First-principles data

rupture of the Ti–N bond of Ti(OH)₃-NHTi(OH)₃ (a molecular model of the oxidised surface of titanium nitride) by the HF₂⁻ anion in water, 3 additional explicit water molecules, 1 M etchant, pathway in which the metal first binds the incoming group
functional: ωB97M-V/SMD//B3LYP-D4
remark: this method missed its lab check; the metal has fewer neighbors than in many solids, so may react far more easily than its film; the metal may hold too few waters; ωB97M-V's barriers on metals are below measured ones; forms with a further bridge, which can be much lower, were left out
ΔΔG‡_solv (continuum model, 25 °C): 43.8 kJ mol⁻¹
zero-point correction to the Gibbs free energy barrier at 25 °C: -2.6 kJ mol⁻¹
ΔH‡_thermal (25 °C, excl. ZPE): -2.3 kJ mol⁻¹
entropic component of the activation free energy (−TΔS, 25 °C): 3.7 kJ mol⁻¹